First-principles data

According to PBE+rVV10L, the HfO2(100) surface (No. 137) (8.8 Å slab) (remark: doubtful: it includes the strain energy of another functional's geometry) has a surface formation energy of 1.70 J m⁻².
At the PET-MAD-S 1.6 (machine-learned potential) level, the (11-20) surface of NbMoN2 (P3m1) (7.3 Å film) shows a surface formation energy of 2.72 J m⁻².
At the LDA level, the NbWO4(100) surface (No. 65) (3.5 Å slab) shows a surface formation energy of 1.72 J m⁻².
According to PET-OMAD-S (machine-learned potential), the Al5P2As3(010) surface (No. 8) (5.9 Å slab) has a surface formation energy of 0.91 J m⁻².
According to LDA, the NbP(110) surface (No. 109) (7.0 Å slab) (remark: doubtful: it includes the strain energy of another functional's geometry) has a surface formation energy of 2.65 J m⁻².
At the PBE+D3 level, the quartz-type GeO2(0001) surface (9.5 Å slab) (remark: doubtful: it includes the strain energy of another functional's geometry) shows a surface formation energy of 0.92 J m⁻².
According to PBEsol, the (11-20) surface of Ti4SiPd (P-6m2) (6.7 Å film) (remark: doubtful: it includes the strain energy of another functional's geometry) has a surface formation energy of 2.12 J m⁻².
At the PET-OMat-S (machine-learned potential) level, the (11-20) surface of CoNi2Si6 (P-3m1) (3.8 Å film) shows a surface formation energy of 1.37 J m⁻².